1. hexagonal Au2GaAlO4 in P-6m2: r²SCAN softest optical mode frequency at q = 0 (negative if unstable) 25.14 1/cm, isotropic average of the lattice thermal conductivity tensor at 300 K 23.36 W/(m K), phonon thermal conductivity perpendicular to the c-axis at 300 K 25.22 W/(m K), κ_ph ∥ c at 300 K 19.66 W/(m K), κ_l,avg (300 K, no isotope scattering) 23.47 W/(m K)